First-principles data

According to DFT-r2SCAN, NbPt₂Be [P4/mmm] has an absorption of a small sphere in water (400 to 700 nm) of 14 μm²/μm³ and an absorption of a small sphere in water (700 to 1350 nm) of 4.4 μm²/μm³.

At the DFT-r2SCAN level, K3Al(PO4)2 [C2/m] shows a distance to the next valence band of 0.18 eV.

At the DFT-HSE06 level, CsBeP [C2/m] shows a computed band gap of 2.48 eV.

At the r2SCAN+rVV10 shifted to the HSE06 gap level, CsSrVSe₄ [P2₁/m] shows a refractive index at long wavelengths of 2.46, an electronic permittivity of 6.05, a refractive index at 589 nm of 3.07, a birefringence at long wavelengths of 0.135, a birefringence at 589 nm of 0.544 and an onset of direct absorption at 1 per μm of 2.09 eV.